tetragonal RbTl(HF2)2 (I422, no. 97) | r2SCAN | r2SCAN gap without the coupling: 5.30 eV
tetragonal Fe3Pt2 (I4/mmm, no. 139) | r2SCAN + SOC | magnetic anisotropy constant: 4.84 MJ/m³ | magnetic anisotropy energy: 0.69 meV per magnetic atom | magnetic anisotropy field: 7.0 T | magnetic hardness parameter: 1.42 | bound on the energy product: 604 kJ/m³ | spin magnetisation: 1.74 T